At the HSE06 on r²SCAN geometries level, the metal atom (of those within 4 Å) whose 1s level changes most at an O vacancy (charge +2) in low-density amorphous InGaZnO4 (5.53 g/cm³) (remark: such values missed their lab check, which had only other elements; a learned potential made the glass; some sites include a lasting rearrangement of the glass) shows a size of the quadrupole coupling C_Q of ¹¹⁵In (mean over 14 sites where that is In) of 319 MHz, a size of the quadrupole coupling C_Q of ¹¹⁵In (lowest of 14 sites where that is In) of 170 MHz, a size of the quadrupole coupling C_Q of ¹¹⁵In (highest of 14 sites where that is In) of 474 MHz, a scatter (1σ) of the size of the quadrupole coupling C_Q of ¹¹⁵In (over 14 sites where that is In) of 86 MHz, a size of the quadrupole coupling C_Q of ¹¹⁵In (mean over the 7 sites where it's bonded to 4 O) of 332 MHz and a size of the quadrupole coupling C_Q of ¹¹⁵In (mean over the 6 sites where it's bonded to 5 O) of 305 MHz.

According to HSE06 on r²SCAN geometries, a metal with a share of the trapped electrons at interstitial H (charge -1; with two electrons trapped on metals) in amorphous In-Ga-Zn-O (In:Ga:Zn = 2:2:1) (remark: such values missed their lab check, which had only other elements; a learned potential made the glass; some sites may ionize in a larger cell; some sites aren't minima in HSE06; some sites include a lasting rearrangement of the glass; most sites are probably less stable than at charge +1) has a size of the quadrupole coupling C_Q of ¹¹⁵In (mean over the 11 sites where it's bonded to 5 O) of 235 MHz.

According to HSE06 on r²SCAN geometries, the metal atom (of those within 4 Å) whose 1s level changes most at interstitial H (charge +1) in amorphous In-Ga-Zn oxide (In:Ga:Zn = 3:2:1) (remark: such values missed their lab check, which had only other elements; a learned potential made the glass; some sites include a lasting rearrangement of the glass) has a size of the quadrupole coupling C_Q of ¹¹⁵In (mean over 4 sites where that is In) of 293 MHz, a size of the quadrupole coupling C_Q of ¹¹⁵In (lowest of 4 sites where that is In) of 112 MHz, a size of the quadrupole coupling C_Q of ¹¹⁵In (highest of 4 sites where that is In) of 383 MHz and a scatter (1σ) of the size of the quadrupole coupling C_Q of ¹¹⁵In (over 4 sites where that is In) of 125 MHz.

At the r²SCAN level, a metal with a share of the trapped electrons at interstitial H (charge -1; with two electrons trapped on metals) in amorphous indium zinc oxide with an atomic In:Zn ratio of 2:1 (remark: such values missed their lab check, which had only other elements; a learned potential made the glass; most sites may ionize in a larger cell; some sites aren't minima in HSE06; most sites include a lasting rearrangement of the glass; most sites are probably less stable than at charge +1) shows a size of the quadrupole coupling C_Q of ¹¹⁵In (mean over the 4 sites where it's bonded to 5 O) of 132 MHz.

According to LAK on r²SCAN geometries, the metal atom (of those within 4 Å) whose 1s level changes most at interstitial H (charge +1) in amorphous In-Ga-Zn-O (In:Ga:Zn = 3:1:1) (remark: such values missed their lab check, which had only other elements; a learned potential made the glass; some sites include a lasting rearrangement of the glass) has a size of the quadrupole coupling C_Q of ¹¹⁵In (mean over 11 sites where that is In) of 234 MHz, a size of the quadrupole coupling C_Q of ¹¹⁵In (lowest of 11 sites where that is In) of 150 MHz, a size of the quadrupole coupling C_Q of ¹¹⁵In (highest of 11 sites where that is In) of 309 MHz, a scatter (1σ) of the size of the quadrupole coupling C_Q of ¹¹⁵In (over 11 sites where that is In) of 63 MHz, a size of the quadrupole coupling C_Q of ¹¹⁵In (mean over the 4 sites where it's bonded to 5 O) of 237 MHz and a size of the quadrupole coupling C_Q of ¹¹⁵In (mean over the 6 sites where it's bonded to 6 O) of 222 MHz.

According to LAK on r²SCAN geometries, a metal with a share of the trapped electrons at interstitial H (charge -1; with two electrons trapped on metals) in amorphous In-Ga-Zn-O (In:Ga:Zn = 10:1:1) (remark: such values missed their lab check, which had only other elements; a learned potential made the glass; most sites may ionize in a larger cell; some sites aren't minima in HSE06; most sites include a lasting rearrangement of the glass; most sites are probably less stable than at charge +1) has a size of the quadrupole coupling C_Q of ¹¹⁵In (mean over 23 sites where that is In) of 233 MHz, a size of the quadrupole coupling C_Q of ¹¹⁵In (lowest of 23 sites where that is In) of 107 MHz, a size of the quadrupole coupling C_Q of ¹¹⁵In (highest of 23 sites where that is In) of 392 MHz, a scatter (1σ) of the size of the quadrupole coupling C_Q of ¹¹⁵In (over 23 sites where that is In) of 82 MHz, a size of the quadrupole coupling C_Q of ¹¹⁵In (mean over the 7 sites where it's bonded to 3 O) of 259 MHz and a size of the quadrupole coupling C_Q of ¹¹⁵In (mean over the 14 sites where it's bonded to 4 O) of 226 MHz.

At the HSE06 on r²SCAN geometries level, a metal with a share of the trapped electrons at interstitial H (charge -1; with two electrons trapped on metals) in amorphous In-Ga-Zn oxide (In:Ga:Zn = 2:1:2) (remark: such values missed their lab check, which had only other elements; a learned potential made the glass; most sites may ionize in a larger cell; some sites aren't minima in HSE06; most sites include a lasting rearrangement of the glass; most sites are probably less stable than at charge +1) shows a size of the quadrupole coupling C_Q of ¹¹⁵In (mean over 19 sites where that is In) of 281 MHz, a size of the quadrupole coupling C_Q of ¹¹⁵In (lowest of 19 sites where that is In) of 151 MHz, a size of the quadrupole coupling C_Q of ¹¹⁵In (highest of 19 sites where that is In) of 405 MHz, a scatter (1σ) of the size of the quadrupole coupling C_Q of ¹¹⁵In (over 19 sites where that is In) of 68 MHz, a size of the quadrupole coupling C_Q of ¹¹⁵In (mean over the 10 sites where it's bonded to 4 O) of 278 MHz and a size of the quadrupole coupling C_Q of ¹¹⁵In (mean over the 8 sites where it's bonded to 5 O) of 281 MHz.

At the HSE06 on r²SCAN geometries level, a metal with a share of the trapped electrons at an O vacancy (charge 0) in amorphous In-Zn oxide (In:Zn = 5:1) (remark: such values missed their lab check, which had only other elements; a learned potential made the glass; most sites may ionize in a larger cell; some sites aren't minima in HSE06; some sites include a lasting rearrangement of the glass) shows a size of the quadrupole coupling C_Q of ¹¹⁵In (mean over 10 sites where that is In) of 251 MHz, a size of the quadrupole coupling C_Q of ¹¹⁵In (lowest of 10 sites where that is In) of 159 MHz, a size of the quadrupole coupling C_Q of ¹¹⁵In (highest of 10 sites where that is In) of 367 MHz, a scatter (1σ) of the size of the quadrupole coupling C_Q of ¹¹⁵In (over 10 sites where that is In) of 73 MHz, a size of the quadrupole coupling C_Q of ¹¹⁵In (mean over the 3 sites where it's bonded to 3 O) of 259 MHz and a size of the quadrupole coupling C_Q of ¹¹⁵In (mean over the 3 sites where it's bonded to 4 O) of 242 MHz.